We ran r2SCAN on HSE06 geometries on a Sb atom occupying a N lattice site in wurtzite aluminium nitride (#186) (charge +1, spin 1/2, about C3v symmetry, nucleus: N with 4 Al at 1.87 to 1.90 Å, 3.07 Å from the atom with the most spin, mean of 3 alike) (remark: in a test radical the isotropic part was over 25% off the all-electron value) and found that its isotropic part of the nitrogen-14 hyperfine tensor is 15.0 MHz and its nitrogen-14 anisotropic hyperfine parameter (A∥ − a)/2 is 4.15 MHz.

When a Ga atom (neighbours O at 1.84, 1.84 and 1.87 Å; H at 1.55 Å; nearest metal Ga at 2.78 Å; 1.55 Å from the defect) at an O vacancy holding two H (charge 0; as two H on metals; the missing O was bonded to 3 Ga; nearest metals Ga at 1.7 Å, Ga at 1.9 Å, Ga at 2.3 Å, Ga at 3.3 Å and Ga at 3.4 Å) in amorphous ternary oxide containing gallium and zinc in a mole ratio of 5 to 1 is calculated with r2SCAN ΔSCF (remark: not checked against measurements; a learned potential made the glass), the Ga 2p core-level binding energy shift relative to the Ga average in the defect-free film is -0.10 eV.

When a shorted capacitor of wurtzite Al0.67Sc0.33N (0001) on Pt(111) and under Ti(0001) (8 cation planes thick, ordered alloy with zigzag chains of the rarer cation, fcc Pt and hcp Ti strained to fit the film, single domain, polarized away from the top interface) is calculated with LDA on r2SCAN+rVV10 geometries (remark: the same calculation in HSE06 missed its lab check; an electrode reconstructed; an interface reacted), the electron Schottky barrier height with polarization pointing away from the interface is 0.83 eV, the n-type Schottky barrier with polarisation pointing towards the interface is 1.90 eV, the hole barrier height for polarization directed away from the interface is 2.13 eV and the p-type Schottky barrier with polarisation pointing towards the interface is 1.06 eV.

When Cu/Ti(0001) (single adatom, B step, triangular microfacet) is calculated with transition-state theory on r2SCAN+rVV10 with PBEsol's prefactor (remark: this method missed its lab check on barriers), the jump rate per path over the step edge to the lower terrace at 25 °C is 0.12 s⁻¹, the jump rate per path over the step edge to the lower terrace at 100 °C is 56 s⁻¹, the jump rate per path over the step edge to the lower terrace at 250 °C is 59000 s⁻¹ and the jump rate per path over the step edge to the lower terrace at 400 °C is 2.8e+06 s⁻¹.

When adsorbed CH3CCHCCH3 on Al-terminated Ni2Al3(10-11) is calculated with rev-vdW-DF2, the net Bader charge of the adsorbate is -2.28 e, the adsorbate-induced work function change, one adsorbate per 1.21 nm² is -0.21 eV and the largest harmonic frequency of the adsorbed species is 2957 1/cm.

We ran RPBE on Cl substituting for Si at the Σ3 (112)[1-10] symmetric tilt grain boundary in fluorite CoSi2 (0.96 solute atoms per nm²) (remark: not checked against measurements) and found that its segregation energy from the same sort of site in bulk CoSi2 (negative if bound) at the most stable site is -0.99 eV.

We ran DFT-r2SCAN on an O atom (bonded to 4 In; 2.61 Å from the defect) at interstitial H (charge +1; as a hydroxyl; nearest metals Zn at 2.4 Å, In at 2.6 Å, Zn at 2.7 Å, In at 2.7 Å and In at 2.8 Å) in amorphous ternary oxide containing indium and zinc in a mole ratio of 5 to 1 (remark: not checked against measurements; a learned potential made the glass; without the cell's charged background, about 0.2 eV higher per unit of positive charge; with the core hole its sign may differ) and found that its initial-state contribution to the O 1s binding energy shift from the average over O atoms in the defect-free film is 0.22 eV and its initial-state ΔBE(O 1s) vs. the same atom without the defect is 0.06 eV.

When the reaction Ru(cymene)(tmm)* → Ru(cymene)* + tmm* on Ru(0001) precovered with 5.0 H per nm² (1.59 nm² cell, cymene: p-cymene, tmm: trimethylenemethane) is calculated with optB88-vdW//rev-vdW-DF2 (remark: the same calculation in rev-vdW-DF2 missed its lab check on clean surfaces' barriers; the search may have missed a lower arrangement of the layer; DFT didn't follow the whole path), the forward activation barrier from the adsorbed reactant is 0.86 eV.

When the HF2⁻-induced splitting of the Si–N bond of the water-solvated silicon nitride cluster SiF3-N(SiH3)2 (6 further explicit waters, etchant at 1 mol/L, associative path) is calculated with PBE0-D3(BJ)/SMD//B3LYP-D4 (remark: this method missed its lab check), the Gibbs free energy of association of the separated reactants into the reactant complex at 25 °C is 35.6 kJ mol⁻¹, the Gibbs free energy of the first intermediate (adduct) relative to the separated reactants at 25 °C is -20.5 kJ mol⁻¹, the ΔG‡ of TS2 (Si–F bond making with H transfer, 25 °C) measured from the separated reactants is 18.4 kJ mol⁻¹, the relative free energy at 25 °C of the adduct formed as the second intermediate, with the sum of the isolated reactants set to zero is -13.6 kJ mol⁻¹, the ΔG(TS3, 2 H transfers) vs. separated reactants at 25 °C is -2.0 kJ mol⁻¹ and the ΔG(separated reactants → adduct IM3) at 25 °C is -50.3 kJ mol⁻¹.

We ran DFT-r2SCAN on an In atom (neighbours O at 2.07, 2.10, 2.17, 2.22 and 2.24 Å; nearest metal In at 3.26 Å; 4.4 Å from the defect) at an O vacancy holding one H (charge 0; as H on metal; the missing O was bonded to 3 In; nearest metals In at 2.0 Å, In at 2.0 Å, In at 2.3 Å, Zn at 2.8 Å and Zn at 3.0 Å) in amorphous 4:2:3 indium-gallium-zinc oxide (remark: a learned potential made the glass; it may ionize in a larger cell; this form is never the stable one in HSE06) and found that its Ns↑ − Ns↓ in the atom's PAW sphere is 0.006 electrons, its spin-up minus spin-down p occupancy of the atom's PAW sphere is 0.000 electrons and its local d spin magnetization in the PAW sphere is 0.000 electrons.

When an O atom (bonded to H and C, and to Zr of the surface; donating an H bond to O) of intact adsorbed EtCOOH on pristine (-111) facet of m-ZrO2 (coverage 0.75 per nm²) is calculated with r2SCAN ΔSCF on r2SCAN+rVV10 geometries (remark: its lab check passed, but had no case like this; at best metastable, as a reacted form is lower; a bond of the surface opens), the O 1s core ionization energy (relative to the vacuum level of the surface with no adsorbate, calibrated using one experimental peak) is 537.56 eV, the O 1s core-level shift with respect to the substrate line is 2.41 eV, the initial-state contribution to the substrate-referenced oxygen 1s binding-energy shift is 1.24 eV and the O 1s core-level shift from the substrate line (final-state part only) is 1.17 eV.

When the reaction Ti(N(CH3)2)2Cl2* + H* → Ti(N(CH3)2)2Cl* + HCl* on Si-terminated C54-TiSi2(111) precovered with 13.9 H per nm² (1.36 nm² cell) is calculated with harmonic transition-state theory on rev-vdW-DF2 (remark: this method missed its lab check on clean surfaces' barriers; the surface itself rearranges; the barrier may be too high, as the path starts above the reactants' lowest state; the layer rearranges into a higher form than its reference, and a lower one may exist; may include a further rebuilding of the surface; may be too fast, as any rise to the separated fragments isn't counted), the log10 of the forward rate coefficient in s⁻¹ per surface site at 200 °C, for unit coverages of the reactants is -10.4, the log10 of the forward rate coefficient in s⁻¹ per surface site at 300 °C, for unit coverages of the reactants is -6.3 and the log10 of the forward rate coefficient in s⁻¹ per surface site at 400 °C, for unit coverages of the reactants is -3.3.

We ran r2SCAN+rVV10 on the reaction O-H* + HfCp(NMe2)3 → O-Hf(C5H5)(NMe2)2* + HNMe2 (first ligand exchange) on amorphous InGaZnO4 with 6.9 OH per nm² (1.16 nm² cell) (remark: not checked against measurements; one patch of a glass that a learned potential made) and found that its E_ads before reaction (negative = bound) is -2.61 eV, its overall reaction energy ΔE (isolated reactants → isolated products) is -1.63 eV, its overall reaction energy at the most favourable site found (isolated reactants → isolated products) is -2.56 eV, its E(adsorbed products before desorption) − E(separated reactants) is -2.32 eV and its desorption energy of the gas-phase product is 0.69 eV.

We ran RPBE//rev-vdW-DF2 on the decomposition of surface-bound (CH3)2NNH2 to surface-bound CH3N(CH2)NH2 and H on Mo(110) with 10.7 coadsorbed O atoms per nm² (1.12 nm² cell) (remark: the layer has a lower arrangement that the search missed; the barrier may be too high, as the path starts above the reactants' lowest state; the layer rearranges into a higher form than its reference, and a lower one may exist; any barrier to entering the layer is left out) and found that its apparent activation energy relative to the gas-phase reactant is 1.37 eV.

When a single Cl atom on pristine freestanding graphene (at the transition state for passing through) is calculated with r2SCAN+rVV10 (remark: bonds of the sheet break open), the harmonic frequency of the adsorbate's highest mode (frozen substrate) is 557 1/cm and the frozen-sheet ν̃_harm of the 2nd highest guest mode is 283 1/cm.

We ran ωB97X-V on the product complex of the gas-phase silylation ReCl5 + Si2H6 → Re(SiH3)Cl4 + SiH3Cl (triplet) and found that its distance between the Si and Cl atoms that become bonded in the reaction is 2.13 Å and its Mayer bond order of the Si–Cl bond formed in the reaction is 0.89.

When the reaction Al-O + HCl → Al-Cl + H-O of one molecule with one Al-O bond in Al2SiO5 (amorphous) (at one 1.7 Å bond picked for a low transition state and for a low product, with the attacked Al bonded to 4 O, and the leaving O to 2 Al at an angle of 126° to the bond) is calculated with r2SCAN+rVV10 (remark: a learned potential made the glass; other bonds change too; the molecule falls apart with no barrier; the attacked bond doesn't fully break), the ΔE_ZPE for the reaction (starting from the free gas and the empty glass) is 0.17 eV.

When anatase TiO2 with 1 La for Ti and 1 V for Ti in 16 formula units (lowest arrangement found, stress-free, space group P1, the ideal anatase cell's axes a ≤ b) is calculated with PBEsol on r2SCAN+rVV10 geometries (remark: not checked against measurements), the mean Born dynamical charge of lanthanum in the a direction is 4.74 e, the average Z*bb(La) is 3.94 e, the avg. La Born effective charge (BEC, cc component) is 4.88 e, the mean Born dynamical charge of oxygen in the a direction is -3.11 e, the average Z*bb(O) is -2.98 e and the avg. O Born effective charge (BEC, cc component) is -2.77 e.

We ran DFT-r2SCAN on the complex formed by a Ba atom occupying a Hf lattice site and a S atom occupying an O lattice site in monoclinic hafnium(IV) oxide (charge 0, on the O site with 3 Hf at 2.04 to 2.14 Å, atom: Ba with 6 O at 2.34 to 2.64 Å and 1 S at 2.74 Å, part of the defect) and found that its ground-state Bader charge of Ba is 1.54 e.

When a Hf atom occupying an Al lattice site in InAl3As4 (#215) (an ordered alloy) is calculated with r2SCAN with HSE06 band edges (remark: a further charge may be stable; this method missed its lab check), the upper limit of the stable charge-state range is 1 e and the lowest stable defect charge state is 0.00 e.

We ran r2SCAN+rVV10 on an O atom (bonded to C and Hf, and to Si of the surface) of intact adsorbed Hf(OMe)4 on SiO2 (amorphous, 4.1 surface F per nm²) (coverage 0.69 per nm²) (remark: one small patch, and a learned potential made the glass; the surface is metastable, as it has a lower form; at best metastable, as a reacted form is lower) and found that its interatomic distance between bonded O and C atoms is 1.44 Å, its interatomic distance between bonded O and Hf atoms is 2.21 Å, its d(O–Si_surf) is 1.74 Å and its height above the topmost non-hydrogen atom of the adsorbate-free surface is 0.5 Å.

When the gas-phase protolysis ScCp2Cl + N2H4 → Sc(NH2NH)Cp2 + HCl is calculated with collision-limit rate theory on ωB97M-V//ωB97X-D3(BJ) (remark: this method missed its lab check on rates; no saddle was found, and the real rate may be far lower), the base-10 logarithm of an upper bound on the probability of reaction per collision (100 °C, high-pressure limit) is -13.5, the base-10 logarithm of an upper bound on the probability of reaction per collision (200 °C, high-pressure limit) is -11.0, the base-10 logarithm of an upper bound on the probability of reaction per collision (300 °C, high-pressure limit) is -9.3 and the base-10 logarithm of an upper bound on the probability of reaction per collision (400 °C, high-pressure limit) is -8.1.

When γ-InSe (R3m) with 6.25 at.% of the In sublattice occupied by Cd (1.1×10^21 cm^-3) (bulk layered crystal, periodic array of neutral dopants, site beside 3 Se and 1 In (in its layer's lower half, along z), at the undoped r2SCAN+rVV10 lattice, site symmetry 3m, no spin-orbit coupling) is calculated with r2SCAN on r2SCAN+rVV10 geometries (remark: not checked against measurements; another form is close in energy, and other methods may prefer it), the total magnetization per dopant atom is 0.34 Bohr magnetons, the Cd magnetic moment is 0.02 Bohr magnetons and the local magnetic moment on the neighbors of Cd is 0.10 Bohr magnetons.

When the complex formed by a Hf atom occupying an Y lattice site and a Si atom occupying an Y lattice site in cubic yttrium sesquioxide (charge -2, C1 symmetry) is calculated with HSE06 at r2SCAN's lattice, the ⟨d(Si–O)⟩ over 2 O neighbors of the defect Si is 1.785 Å.

We ran DFT-r2SCAN on the complex formed by a Ga atom occupying an In lattice site and a N atom occupying an O lattice site in bixbyite diindium trioxide (in its lowest form at each charge) (remark: not checked against measurements) and found that its lowest principal elastic dipole moment at charge +1 and EF = Ev (positive sign: defect expands the lattice) is -12.6 eV, its intermediate principal component of the defect elastic dipole in charge state +1, Fermi energy at the valence-band maximum, positive for a defect that expands the host is -4.3 eV and its largest principal value of the elastic dipole tensor in charge state +1 with the Fermi level at the VBM (positive for lattice expansion) is 3.3 eV.

When a Zn atom (bonded to 4 O; 3.17 Å from the defect) at an O vacancy holding one H (charge -1; as H on metal; the missing O was bonded to 1 In and 3 Zn; nearest metals Zn at 2.0 Å, Zn at 2.2 Å, In at 2.2 Å, Zn at 2.4 Å and Zn at 3.2 Å) in amorphous 2:1:3 indium-gallium-zinc oxide is calculated with HSE06 on r2SCAN geometries (remark: such values missed their lab check; a learned potential made the glass; it may ionize in a larger cell; metals trap two of the electrons, and in HSE06 such forms are almost never as stable as charge +1), the ⁶⁷Zn quadrupolar coupling constant C_Q is 17.1 MHz.

We ran DFT-PBEsol on a single rhodium adatom on a pseudomorphic cobalt monolayer on rhodium (111) (remark: a lower site may have been missed; it's partly embedded in the top layer; the added element's arrangement is assumed) and found that its energy change when the adatom swaps with a surface atom is -0.180 eV.

When an ordered monolayer of the phosphonic acid C2H7O3P (R-PO(OH)2 → RPO3H* + ½ H2, R = ethyl) on bare Ta(110) (5.21 molecules per nm², 2 per cell) is calculated with r2SCAN+rVV10 on rev-vdW-DF2 geometries (remark: not checked against measurements), the energy change per molecule on reaction of the gas with the uncoated surface (negative if energy is released) is -3.29 eV and the bare-surface work function Φ0 is 5.00 eV.

When an ordered monolayer of the sulfonic acid C12H26O3S (R-SO3H → RSO3* + H*, R = dodecyl, H* on a surface anion) on clean α-Al2O3(1-102) surface is calculated with r2SCAN+rVV10 on rev-vdW-DF2 geometries (remark: not checked against measurements; a small difference, which magnifies errors), the differential reaction energy per molecule from 2.74 to 4.11 molecules/nm² (negative = favorable) is -4.8 eV.

We ran r2SCAN ΔSCF on r2SCAN+rVV10 geometries on an N atom (bonded to 2 C and Si, and to Ti of the surface) of intact adsorbed trimethyl(pyrrolidino)silane on (001)-oriented anatase TiO2 after surface hydroxylation (4.7 × 10¹⁴ terminal OH groups/cm²) (coverage 0.78 per nm²) (remark: not checked against measurements; the real surface's full reconstruction is left out; at best metastable, as a reacted form is lower) and found that its core-level N 1s binding-energy shift (relative to N bonded to 2 C and Si in gaseous SiMe3(NC4H8)) is 0.54 eV, its initial-state part of the N 1s shift (relative to N bonded to 2 C and Si in gaseous SiMe3(NC4H8)) is 2.19 eV and its final-state (screening) part of the N 1s shift (relative to N bonded to 2 C and Si in gaseous SiMe3(NC4H8)) is -1.65 eV.

When the gas-phase silylation reaction YCl3 + Si2Cl6 → Y(SiCl3)Cl2 + SiCl4 is calculated with transition-state theory with Eckart tunneling on ωB97M-V//ωB97X-D3(BJ) (remark: not checked against measurements), the common logarithm of the high-pressure limiting rate coefficient in cm³ molecule⁻¹ s⁻¹ at 100 °C is -23.4, the common logarithm of the high-pressure limiting rate coefficient in cm³ molecule⁻¹ s⁻¹ at 200 °C is -21.7, the common logarithm of the high-pressure limiting rate coefficient in cm³ molecule⁻¹ s⁻¹ at 300 °C is -20.5 and the common logarithm of the high-pressure limiting rate coefficient in cm³ molecule⁻¹ s⁻¹ at 400 °C is -19.7.

When antipolar orthorhombic (Pbca) ZrO2 with Y on 6.25% of the cation sites and V on 6.25% of the cation sites (stress-free, one quasi-random Zr28Y2V2O64 cell) is calculated with r2SCAN+rVV10 (remark: not checked against measurements), the shortest axis of the pseudocubic unit cell is 5.025 Å, the intermediate axis length of the pseudocubic unit cell is 5.082 Å and the long-axis lattice parameter of the pseudocubic cell is 5.249 Å.